Simulation summary

Calculations on a neutral vacant B site in B₂Te₅ (space group I4/m, tetragonal) (28-site supercell, μ_Te at the Te-rich limit) with PET-MAD-S 1.6+D3(BJ) (machine-learned potential) yield a formation energy of 1.0 eV.

Calculations on neutral H in an interstitial position in NiO (space group R3̄m, rhombohedral) (28-site supercell, μ_O at the O-rich limit) with PBE (remark: doubtful: it includes the strain energy of another functional's geometry) yield a formation energy of 2.0 eV.

With r2SCAN, we obtain for a neutral vacant Li site (site 1 of 6) in Li₇Sn₂ (space group Cmmm, orthorhombic) (36-site supercell, μ_Sn at the Sn-rich limit) a formation energy of 0.3 eV.

With LDA, we obtain for a neutral Al antisite on the Ga site in Ag₂AlGaS₄ (space group I4̄, tetragonal) (32-site supercell, all Δμ = 0 relative to the elemental phases) (remark: doubtful: it includes the strain energy of another functional's geometry) a formation energy of -1.0 eV.

Calculations on a neutral vacant Si site (site 3 of 4) in SnSi₄C₅ (space group P3m1, trigonal) (30-site supercell, all Δμ = 0 relative to the elemental phases) with PBE (remark: doubtful: it includes the strain energy of another functional's geometry) yield a formation energy of 7.0 eV.

Calculations on a neutral vacant P site in Al₃PAs₂ (space group Imm2, orthorhombic) (30-site supercell, all Δμ = 0 relative to the elemental phases) with PBE yield a formation energy of 4.3 eV.

With r2SCAN+rVV10, we obtain for neutral O in an interstitial position in WMoS₂Se₂ (space group P3m1, trigonal) (36-site supercell, all Δμ = 0 relative to the elemental phases) a formation energy of 0.0 eV.

With MACE-MPA-0 (machine-learned potential), we obtain for a neutral Sn vacancy in rutile SnO2 (space group P42/mnm) (under +3% of biaxial strain in the (001) plane, 24-atom cell, O-rich) a formation energy of 6.2 eV.

With LDA, we obtain for a neutral vacant Se site (site 3 of 3) in Mo₂Se₃Te (space group Pmm2, orthorhombic) (24-site supercell, all Δμ = 0 relative to the elemental phases) (remark: doubtful: it includes the strain energy of another functional's geometry) a formation energy of 3.4 eV.

Calculations on a neutral Te antisite on the Se site in HgCdSeTe (space group R3m, rhombohedral) (28-site supercell, all Δμ = 0 relative to the elemental phases) with rVV10 (remark: doubtful: it includes the strain energy of another functional's geometry) yield a formation energy of 0.2 eV.

Calculations on a neutral S antisite on the Nb site in NbMoS₄ (space group P6̄m2, hexagonal) (24-site supercell, all Δμ = 0 relative to the elemental phases) with PBE (remark: doubtful: it includes the strain energy of another functional's geometry) yield a formation energy of 5.0 eV.

With PBE, we obtain for a neutral vacant Si site (site 3 of 5) in CSi₇ (space group Amm2, orthorhombic) (32-site supercell, μ_Si at the Si-rich limit) (remark: doubtful: it includes the strain energy of another functional's geometry) a formation energy of 1.9 eV.